[BEEF-vdW + harmonic transition-state theory on rescaled rev-vdW-DF2 geometries and vibrations] N penetration into NiSi(111) (Ni/Si termination), axes b < a < c, 1.3 N atoms/nm², from its most stable site up to 2.15 Å deep to that 2.15 to 4.3 Å deep (remark: not checked against measurements; a whole plane shifted sideways, so it may depend on the slab's size): base-10 logarithm of the rate constant in s⁻¹ at 200 °C = -0.5, base-10 logarithm of the rate constant in s⁻¹ at 300 °C = 1.9, base-10 logarithm of the rate constant in s⁻¹ at 400 °C = 3.6
[r2SCAN+rVV10 + harmonic transition-state theory on rescaled rev-vdW-DF2 geometries and vibrations] inward O diffusion at Rh(111), O overlayer of areal density 10.6 nm⁻² (6 atoms per cell), most weakly held atom penetrating from its optimal site no more than 2.15 Å beneath the surface to its optimal site 2.15 to 4.3 Å beneath it, remainder left adsorbed (remark: not checked against measurements; the slab may have a lower magnetic state): base-10 logarithm of the rate constant in s⁻¹ at 200 °C = -9.3, base-10 logarithm of the rate constant in s⁻¹ at 300 °C = -5.4, base-10 logarithm of the rate constant in s⁻¹ at 400 °C = -2.6
[RPBE + harmonic transition-state theory on rescaled rev-vdW-DF2 geometries and vibrations] inward H diffusion at Ir(100), H coverage 1.7 atoms/nm², from the most stable surface site to the most stable subsurface site up to 2.15 Å deep, tunneling neglected (remark: the real surface reconstructs, unlike this one; not fully relaxed): base-10 logarithm of the rate constant in s⁻¹ at 200 °C = -7.8, base-10 logarithm of the rate constant in s⁻¹ at 300 °C = -4.2, base-10 logarithm of the rate constant in s⁻¹ at 400 °C = -1.6